DFT results

Pr2Mn4Si3Ge in Amm2; DFT-PBEsol; mean distance from Ge to its 5 nearest neighbours: 2.427 Å